First-principles data

| Compound | Case | Method | Remark | Shift in adsorption energy vs. the clean surface (positive if weaker) [eV] |
|---|---|---|---|---|
| RuCp2 adsorbed on Ru(10-15) precovered with 8.9 O per nm² | lateral cell area: 1.69 nm² | r²SCAN+rVV10//rev-vdW-DF2 | the same calculation in rev-vdW-DF2 missed its lab check on clean surfaces; the layer rearranges into a higher form than its reference, and a lower one may exist; an adsorbate's ring lies on the surface, and has nearly left its metal; an adsorbed state may be short-lived; the layer has a lower arrangement that the search missed; the search may have missed a lower arrangement of the layer | 0.88 |
| CH2CH2OH adsorbed on Rh(111) precovered with 1.9 (Cp) per nm² | 1.57 nm² cell | r²SCAN+rVV10//rev-vdW-DF2 | the same calculation in rev-vdW-DF2 missed its lab check on clean surfaces; the slab's lower magnetic state isn't used; the clean surface's cell may differ in width | 0.16 |